Simulation summary

r2SCAN+rVV10 run on Br9Cd2Cs3Ge [P-3m1, No. 164] finished: average net Bader charge per Cs atom = 0.86 e, average net Bader charge per Cd atom = 1.08 e, average net Bader charge per Ge atom = 1.04 e, average net Bader charge per Br atom = -0.64 e
r2SCAN+rVV10 run on Al2Cl8Sr [I4_1/acd, No. 142] finished: average net Bader charge per Sr atom = 1.65 e, average net Bader charge per Al atom = 2.46 e, average net Bader charge per Cl atom = -0.82 e
r2SCAN+rVV10 run on C11H13NO [P2_1, No. 4] finished: average net Bader charge per C atom = 0.14 e, average net Bader charge per H atom = 0.07 e, average net Bader charge per O atom = -1.17 e, average net Bader charge per N atom = -1.34 e
r2SCAN+rVV10 run on Ba3InLaS6 [R-3c, No. 167] finished: average net Bader charge per Ba atom = 1.49 e, average net Bader charge per La atom = 1.88 e, average net Bader charge per In atom = 1.38 e, average net Bader charge per S atom = -1.29 e
r2SCAN meta-GGA run on MgZn2Ga6 [C2/c] finished: average net Bader charge per Mg atom = 1.55 e, average net Bader charge per Zn atom = -0.02 e, average net Bader charge per Ga atom = -0.25 e
r2SCAN+rVV10 run on CaCl4InRb [I4mm, No. 107] finished: average net Bader charge per Rb atom = 0.88 e, average net Bader charge per Ca atom = 1.58 e, average net Bader charge per In atom = 0.81 e, average net Bader charge per Cl atom = -0.82 e
r2SCAN+rVV10 run on Cl6InNa3 [P-31c, No. 163] finished: average net Bader charge per Na atom = 0.89 e, average net Bader charge per In atom = 1.74 e, average net Bader charge per Cl atom = -0.73 e
r2SCAN meta-GGA run on Al3GeNi4 [R3, No. 146] finished: average net Bader charge per Ni atom = -1.37 e, average net Bader charge per Al atom = 1.88 e, average net Bader charge per Ge atom = -0.17 e
r2SCAN meta-GGA run on Al9Cu2Y3 [Immm, No. 71] finished: average net Bader charge per Y atom = 1.50 e, average net Bader charge per Cu atom = -1.64 e, average net Bader charge per Al atom = -0.14 e
r2SCAN meta-GGA run on Ag2ClF [Cmce, No. 64] finished: average net Bader charge per Ag atom = 0.65 e, average net Bader charge per Cl atom = -0.55 e, average net Bader charge per F atom = -0.74 e
r2SCAN meta-GGA run on AcO2PPu [Cmcm, No. 63] finished: average net Bader charge per Ac atom = 2.21 e, average net Bader charge per Pu atom = 1.93 e, average net Bader charge per P atom = -1.54 e, average net Bader charge per O atom = -1.30 e
r2SCAN meta-GGA run on Cs3KO8Tc2 [C2/m, No. 12] finished: average net Bader charge per Cs atom = 0.88 e, average net Bader charge per K atom = 0.87 e, average net Bader charge per Tc atom = 2.34 e, average net Bader charge per O atom = -1.02 e
r2SCAN meta-GGA run on Pd4RhSn3Sr2 [P-4m2, No. 115] finished: average net Bader charge per Sr atom = 1.41 e, average net Bader charge per Rh atom = -0.46 e, average net Bader charge per Pd atom = -0.75 e, average net Bader charge per Sn atom = 0.22 e
r2SCAN meta-GGA run on CsO8P3 [P-3, No. 147] finished: average net Bader charge per Cs atom = 0.92 e, average net Bader charge per P atom = 3.89 e, average net Bader charge per O atom = -1.57 e
r2SCAN meta-GGA run on Ga3Ni4PdY2 [P-4m2, No. 115] finished: average net Bader charge per Y atom = 1.73 e, average net Bader charge per Ni atom = -0.59 e, average net Bader charge per Pd atom = -0.74 e, average net Bader charge per Ga atom = -0.12 e
r2SCAN meta-GGA run on As2Ca3O8 [C2/m, No. 12] finished: average net Bader charge per Ca atom = 1.64 e, average net Bader charge per As atom = 2.81 e, average net Bader charge per O atom = -1.32 e